ωB97X-D3(BJ) predicts that gaseous Co(NH2)2 (name: diamidocobalt) has a distance between the central Co atom and a coordinating N atom of 1.824 angstrom and an angle between two Co–N bonds of 180 deg.

ωB97X-D3(BJ) gives gaseous Co(NH2)2⁺ (quintet, cation of: diamidocobalt) a distance between the central Co atom and a coordinating N atom of 1.817 angstrom and an angle between two Co–N bonds of 180 deg.

PBE0-D3(BJ) gives gaseous Co(nacnac)2 (nacnac: N,N'-dimethyl-2,4-pentanediiminato) a r(Co-N) between the central atom and the ligand of 1.955 angstrom, a q(Co) of the central atom, IAO of 1.23 e and a q(Co) of the central atom from Bader analysis of 1.24 e.

ωB97X-D3(BJ) gives the gas-phase protolysis CoCp(CO)2 + N2H4 → Co(NH2NH)(CO)2 + CpH a distance between the newly bonded Co and N atoms in the first product of 1.85 angstrom, a MBO(Co–N) for the new bond in the first product of 1.31, a first product's Hirshfeld charge on cobalt of -0.01 e, a H-C distance (new bond, second product) of 1.11 angstrom and a Mayer's bond order for the new hydrogen-carbon bond in the second-listed product of 0.92.